Calculated properties

LiAg2Ge, slab cut parallel to the (110) plane, about 9 Å thick, with Pd for the outermost Ag / LDA / average DOS within approximately ±0.2 eV of the Fermi level 0.333 states/eV per atom
BaCa3F4Cl4 (I4mm) / PBE / static k value 20
SnSSe (#12), atomically thin sheet, 2 layers / PBE+D3(BJ) / EA 5.2 eV
LaYTa2O8 (C2), Mo substituting for Ta (site 2 of 2), 1 in 8 / B3LYP (remark: doubtful) / calculated maximum bandgap in the neighbourhood of the Fermi energy 2.478 eV
GeSb2Se2Te2 (#160), atomically thin sheet, 1 layer / LDA / cleavage energy Ecl 0.5 J m⁻²
SrMg2As2 (#164), Sb dopant on a Mg site, under -3% of biaxial strain in the (0001) plane (on the ordered crystal's own axes), 1 in 12 / SevenNet-0 (machine-learned potential) / ΔE_sub 1.8 eV
AuIn2Sb2 (#13), (001) surface, 8.6 Å film / r²SCAN / E_vac − EF 4.3 eV
Ni2Cu3, slab cut parallel to the (001) plane, about 13 Å thick ({110} on the underlying cubic axes), with Pt for the outermost Ni / PBEsol / average DOS within approximately ±0.2 eV of the Fermi level 0.921 states/eV per atom
La2Si3N4O3 (#113), (100) surface, 11.7 Å film / WC / EA 2.2 eV
Pt3TeSe5 (#157), Ga dopant on a Pt site, 1 in 9 / PET-OMat-S (machine-learned potential) (remark: doubtful: it includes the strain energy of another functional's geometry) / ΔE_sub 0.3 eV
chalcopyrite cadmium tin diphosphide, (110) surface, 6.3 Å film / r²SCAN / IP 5.5 eV
strontium tin oxide (#74), Cl dopant on an O site (3-fold site), 1 in 24 / PBE / ΔE_sub 2.9 eV